Simulation summary

| Compound | System | Method | Remark | Result |
|---|---|---|---|---|
| RP-phase Sr4Ti3O10 with 1 Zr_Ti per 2 f.u. | stress-free, space group C2/m, the ideal Ruddlesden-Popper cell's axes a ≤ b, single domain at 0 K and fixed strain | GGA-PBEsol | the same calculation in r2SCAN+rVV10 missed its lab check | avg. static dielectric constant κ 192; static dielectric constant ε0 in the a direction 262; static permittivity in the b direction 264; static permittivity εc 50.4 |
| CCHCHC(CC)CC* dissociation into CCHCHCCC* and C2* on Ru(10-11) | - | harmonic transition-state theory on rev-vdW-DF2 | this method missed its lab check on barriers; the barrier may be far too high, as the path may not begin at the reactant's lowest pose | log10 of the forward rate constant in s⁻¹ at 200 °C 2.4; log10 of the forward rate constant in s⁻¹ at 300 °C 4.4; log10 of the forward rate constant in s⁻¹ at 400 °C 5.8; log10 of the reverse rate constant in s⁻¹ at 300 °C, per site at unit coverages 0.2 |